{"formula": "reaction 1/2 [RhCl(CO)2]2(g) + 3/2 [Al(CH3)2Cl]2(g) + 2 H2(g) → RhAl(s) + 2 Al(CH3)Cl2(g) + 2 CO(g) + 4 CH4(g)", "xc": "r2SCAN+rVV10//rev-vdW-DF2", "remark": "this method missed its lab check, putting depositions too far uphill", "electronic energy change of the reaction, ΔE [eV]": -2.17, "reaction free energy at 200 °C with each gas at 1 bar [eV]": -4.62, "reaction free energy at 300 °C with each gas at 1 bar [eV]": -5.15, "reaction free energy at 400 °C with each gas at 1 bar [eV]": -5.66}
{"formula": "reaction MoCp(CO)2(NO)(g) + 11/3 O3(g) → Mo(s) + 7 CO2(g) + 5/2 H2(g) + 1/2 N2(g)", "xc": "r2SCAN+rVV10//rev-vdW-DF2", "remark": "this method missed its lab check, putting depositions too far uphill", "electronic energy change of the reaction, ΔE [eV]": -30.11, "reaction free energy at 200 °C with each gas at 1 bar [eV]": -33.49, "reaction free energy at 300 °C with each gas at 1 bar [eV]": -34.14, "reaction free energy at 400 °C with each gas at 1 bar [eV]": -34.78}
{"formula": "reaction Ir(cod)Cp(g) + 35/4 CH3OH(g) → Ir(s) + 35/4 CO(g) + 13 CH4(g)", "case": "cod: 1,5-cyclooctadiene", "xc": "RPBE//rev-vdW-DF2", "remark": "this method missed its lab check, putting depositions too far uphill", "electronic energy change of the reaction, ΔE [eV]": -3.66, "reaction free energy at 200 °C with each gas at 1 bar [eV]": -13.20, "reaction free energy at 300 °C with each gas at 1 bar [eV]": -14.90, "reaction free energy at 400 °C with each gas at 1 bar [eV]": -16.60}
{"formula": "the reaction Ni(iPr-dad)2(g) + 2/3 Si3H8(g) → NiSi2(s) + iPr-dad(g) + CH3CHCH2(g) + CH2CCH2(g) + 2 HCN(g) + 14/3 H2(g)", "case": "iPr-dad: 1,4-diisopropyl-1,4-diazabutadiene", "xc": "RPBE//rev-vdW-DF2", "remark": "this method missed its lab check, putting depositions too far uphill", "electronic energy change of the reaction, ΔE [eV]": 3.29, "reaction free energy at 200 °C with each gas at 1 bar [eV]": -3.23, "reaction free energy at 300 °C with each gas at 1 bar [eV]": -4.39, "reaction free energy at 400 °C with each gas at 1 bar [eV]": -5.56}